Calculated properties

Q: What does DFT (r2SCAN) give for a neutral Cu-on-Ni antisite defect (site 2 of 2) in Ni2CuAl3 [P21/m] (24-atom simulation cell, with respect to the elemental phases)?
A: The formation energy is 0.93 eV.